| formula | space group | case | measured | functional | formation energy from the elements [eV atom⁻¹] |
|---|---|---|---|---|---|
| CuGa2Si2N5 | P1 | - | - | DFT (r2SCAN) | -0.77 |
| rhombohedral ScGaAl2O6 | R3 | - | - | DFT (r2SCAN) | -3.09 |
| tetragonal MnIr2O5 | P42/mnm | - | - | r2SCAN+U | -1.11 |
| orthorhombic Sr3RuSb3 | Cmce | - | - | DFT (r2SCAN) | -0.84 |
| Li2BeF4 | Fd-3m | - | Li2BeF4 (R-3): formation enthalpy -2274 kJ/mol (298 K) | DFT (r2SCAN) | -3.32 |
| double perovskite Ca2FeOsO6 | P21/c | - | - | r2SCAN+U | -2.31 |
| cubic PdO | Fm-3m | - | PdO (P42/mmc): formation enthalpy -27.37 kcal/mol | DFT (r2SCAN) | -0.17 |
| cubic Co2Pd14S7 | P-43m | - | - | DFT (r2SCAN) | -0.30 |
| triclinic BeMoSiO6 | P1 | - | - | DFT (r2SCAN) | -2.49 |
| orthorhombic Sn2IrO6 | Pbcn | - | - | r2SCAN+rVV10 | -1.53 |
| trigonal SnSi3 | P-3 | - | - | DFT (r2SCAN) | 0.10 |
| orthorhombic BaV2Sb2 | Pmm2 | - | - | DFT (r2SCAN) | -0.59 |
| hexagonal Al2C | P63/mmc | spin polarization neglected | - | r2SCAN+rVV10 | -0.07 |
| rhombohedral Ti2B2N | R-3m | - | - | DFT (r2SCAN) | -1.37 |
| orthorhombic Fe2Ni2PdAs4 | Pmn21 | - | - | r2SCAN+rVV10 | -0.22 |
| orthorhombic Y3Cu4 | Cmcm | - | - | DFT (r2SCAN) | -0.20 |